Crystal	System	Method	Remark	⁶⁷Zn NQCC (C_Q) [MHz]
a-InGaZnO (In:Ga:Zn = 1:1:2)	Zn atom (bonded to 4 O at 1.94 to 2.16 Å), defect-free, quenched sample 4	LAK on r2SCAN geometries	such values missed their lab check; a learned potential made the glass	22.4